| Crystal | Space group | Theory | Excess of the least direct gap over the band gap by DD-r2SCANH [eV] |
|---|---|---|---|
| α-ScO(OH) | Pnma | DD-r2SCANH | 0.06 |
| Li2O7Sn3 | C2/m, #12 | DD-r2SCANH with spin-orbit coupling | 0.05 |
| MgSiF6 (magnesium silicofluoride) | P312, #149 | DD-r2SCANH | 0.00 |
| Ba3Lu4O9 | R3, #146 | DD-r2SCANH with spin-orbit coupling | 0.00 |
| demicheleite-(I) (bismuth sulfide iodide) | - | DD-r2SCANH with spin-orbit coupling | 0.03 |
| AlPO4 | P-421c | DD-r2SCANH | 0.00 |
| Li3AlP2 | Cmce | DD-r2SCANH | 0.00 |
| AlC4NSi4 | R3m, #160 | DD-r2SCANH | 1.41 |